| Formula | Symmetry | System | Theory | Remark | Result |
|---|---|---|---|---|---|
| Hf4N2O5 | I4cm | - | HISS | - | bulk elastic modulus 255 GPa |
| HfPt$_2$SnTe$_8$ | P2/m, no. 10 | - | rev-vdW-DF2 | - | theoretical VBM–CBM gap 0.00 eV |
| Zr3HfSe2Te6 | P2/m | - | rev-vdW-DF2 | - | near-Fermi-level density of states (DOS, window half-width ≈ 0.4 eV) 0.304 states/eV per atom |
| Al$_3$NiTi$_2$ | R$\bar{3}$m, no. 166 | - | r2SCAN | - | ρ 4.429 g/cm^3; mean nearest-neighbour (NN) spacing 2.587 Å; unit-cell edge length a 5.098 Å; c-axis length 11.76 Å; average nearest-neighbor distance at the 16-coordinate Ti site 2.964 Å |
| Ir$_4$Mn | C2/m, no. 12 | at 2 GPa | PBEsol | - | theoretical VBM–CBM gap 0.00 eV |
| C$_6$H$_4$ClNO$_2$ | P$\bar{1}$, no. 2 | at 4.5 GPa | HSE06+D3 | - | theoretical direct gap E$_g$,dir 4.328 eV; harmonic mean of the directional hole effective masses 4.590 mₑ |
| Cr$_3$Sb$_2$V$_3$ | R32, no. 155 | - | SevenNet-l3i5 (machine-learned potential) | - | polycrystalline shear modulus in the Voigt-Reuss-Hill approximation 40.24 GPa; Hill-averaged Young's modulus 112.8 GPa; elastic stiffness c11 250.0 GPa; elastic stiffness c12 173.2 GPa; elastic stiffness c13 155.8 GPa; elastic stiffness c33 261.4 GPa |
| C$_{56}$H$_{62}$Ge$_2$ | P$\bar{1}$, no. 2 | - | rVV10 | doubtful | CBM effective mass 2.13 mₑ |